According to HISS, Cd₃MgS₃Te (P3m1) has a theoretical band gap of 1.38 eV.
According to r2SCAN meta-GGA, GeS2 (I41/amd) has a theoretical band gap of 0.81 eV. In experiments on GeS2 (phase not stated), the band gap is 3.4 eV.
According to MS2, TiVSi (P4/nmm) has a theoretical band gap of 0.00 eV.
According to r2SCAN meta-GGA, Ag₂CdSnSe₄ (Pm) has a theoretical band gap of 0.00 eV.